Simulation summary

We ran r2SCAN on bixbyite alumina (Ia3̄) and found that its mean surface energy of the equilibrium shape is 1.24 J/m², its flatness of the equilibrium shape is 1, its elongation of the equilibrium shape is 1 and its formation energy of a 5 nm particle is -3.171 eV per atom. Experimentally, Al2O3 (phase not stated) has a mean surface energy of 0.905 J/m² (polycrystal).
We ran r2SCAN+rVV10 on the Hg₈Cd₁₅SnSe₈S₁₆ (111̄) surface (P1) and found that its surface energy is 0.4 J/m².